- Na2SnMoN4 in I-4: DFT-LDA (remark: doubtful: it includes the strain energy of another functional's geometry) formation energy -0.43 eV per atom
- ZrPd5Ga in P4/mmm, +2% uniaxial strain along [001], other dimensions held: HISS density of states N(E) averaged over approximately EF ± 0.2 eV 0.142 states/eV per atom, total energy per atom referenced to zero strain 4.795 meV per atom, uniaxial stress σ (positive in tension) 4.545 GPa
- CmO2 in Fm-3m: HSE total magnetic moment per atom 2.00 μB per atom
- PdPtGe2S6 in Cm, monoclinic: PBEsol+DMFT calculated VBM–CBM gap 1.06 eV
- WCo4Rh4 in Cm, monoclinic: HSE12 density of states N(E) averaged over approximately EF ± 0.2 eV 0.365 states/eV per atom, near-EF spin polarization -34.65 %, highest spin moment of any atom 2.322 μB
- Ti2FeIr in P4/mmm, tetragonal: vdW-DF2 density of states N(E) averaged over approximately EF ± 0.2 eV 0.715 states/eV per atom, average electron speed at the Fermi level 3.420 10⁵ m/s, near-EF spin polarization 37.65 %, highest spin moment of any atom 0.981 μB
- Cd2Zr3O8 in C2/m, monoclinic: HSE calculated VBM–CBM gap 4.81 eV
- Cd2LuSbO6 in C2/m, monoclinic: HSE calculated minimum vertical band gap 3.195 eV, median energy of optical transitions 10.06 eV